First-principles data

At the vdW-DF2 level, ZnGa4P4S (R3m) shows a volume per atom of 22.2 A^3/atom. At the HSE12s level, ZrVNbN3 (P3m1) (on the lattice of ZrTiNbN3) (remark: doubtful: the cell isn't fully relaxed) shows a theoretical energy band gap of 0.00 eV. According to HSE, Zr3Pt (Pm-3n) (on the lattice of Ti3Pt) has a theoretical energy band gap of 0.00 eV. At the SCAN+rVV10 level, La3YO (Pm-3m) (at 1 GPa) shows a theoretical energy band gap of 0.00 eV. According to EAM (force field), ZrFe5 (F-43m) has a volume per atom of 12.7 A^3/atom. At the LDA level, PbMgSSe (C2/m) shows a formation energy from the elements of -0.92 eV atom⁻¹. According to M05-2X, GaAl3PAs3 (Amm2) (-3% biaxial strain in the (001) plane) has a theoretical energy band gap of 3.72 eV. According to MS1, ZrVSi2O7 (C2) (remark: doubtful: it includes the strain energy of another functional's geometry) has a formation energy from the elements of -2.94 eV atom⁻¹. At the GGA-PBEsol level, GaSb (gallium antimonide) (Cmc2_1) shows a maximum zone-centre vibrational frequency of the computational cell of 221.0 1/cm. At the HSE level, HfSe2 (hafnium diselenide) (Pbca) (remark: doubtful: it includes the strain energy of another functional's geometry) shows a formation energy from the elements of -1.35 eV atom⁻¹. According to HSE, Rb2YScSe4 (P2/m) (+2.4% uniaxial strain along [001], other dimensions held) has a theoretical energy band gap of 2.53 eV. At the HSE level, Zn4SSe2Te (Cmmm) shows a formation energy from the elements of -0.46 eV atom⁻¹. According to PBEsol+D3(BJ), GaAl2As3 (C2221) has a volume per atom of 22.2 A^3/atom. According to HSEsol, LaSbAs (P-6m2) has an electronic DOS in a window of about ±0.2 eV centered on the Fermi energy of 0.462 states/eV per atom. At the r²SCAN level, LiO (P42/mnm) (at 3 GPa) shows a static relative permittivity of 5.9. At the LDA level, PbLaZnNbO6 (R3) shows a hole effective mass (harmonic mean over directions) of 2.221 mₑ. At the GGA-PBEsol level, B3PAsSb (P3m1) (+0.8% uniaxial strain along [0001]) shows a volume per atom of 14.4 A^3/atom. According to r²SCAN, Ti4ZnInO2 (P-6m2) (-1.2% biaxial strain in the (10-10) plane) has a lattice constant c of 13.61 angstrom, a ρ_calc of 6.257 g/cm3, a mean nearest-neighbour distance of 2.275 angstrom, a distance from zinc to the closest atom in its first coordination shell of 2.737 angstrom, a longest center-to-vertex distance in the Zn coordination polyhedron of 3.032 angstrom and a perpendicular strain ε⊥ along the (10-10) normal of 1.104 %. According to PBEsol+D3(BJ), Zn3S2Te (P6_3mc) has an effective mass of electrons of 0.13 mₑ. According to revM06, GaAl3AsSb3 (P3m1) has a volume per atom of 27.2 A^3/atom. At the r²SCAN level, Ta2NbSi (Ama2) (-0.5% biaxial strain in the (010) plane) shows a volume per atom of 16.5 A^3/atom. At the HSE level, K3TlIn2I6 (Cm) shows a volume per atom of 45.4 A^3/atom. At the SevenNet-l3i5 (machine-learned potential) level, Mg2SnGe2O8 (C2/m) shows a ΘD (elastic) of 436.9 K. According to evGW0@r²SCAN, MgH2CdO2Cl2 (P3m1) has a theoretical Eg^dir of 5.621 eV. At the LDA level, CdTlAsSe (R3m) (remark: without LO-TO splitting) shows a maximum zone-center phonon frequency (no LO-TO splitting) of 203 1/cm. At the Hartree-Fock level, SrSnS2 (Cm) shows a theoretical energy band gap of 5.42 eV. According to r²SCAN+SOC, CsCaLaCl6 (P312) (remark: doubtful) has a hole effective mass (harmonic mean over directions) of 2.023 mₑ. According to GGA-PBEsol, Pb4S3Se (Pmmn) has a volume per atom of 31.9 A^3/atom. At the MS0 level, MgZn3Zr4Rh4 (I4mm) (-2.4% uniaxial strain along [001], other dimensions held) shows an electronic DOS in a window of about ±0.4 eV centered on the Fermi energy of 0.608 states/eV per atom. According to r²SCAN+rVV10, PtNiSe4 (P2/m) (on the lattice of PtNiS4) has a theoretical energy band gap of 0.00 eV. According to EAM (force field), ZrTaW8 (P-1) has a compression modulus of 269 GPa. According to MS1, InAlB2N4 (Pm) (-2.25% uniaxial strain along [001], other dimensions held) has an E_strain of 7.416 meV per atom and a uniaxial stress (tension positive) of -11.04 GPa.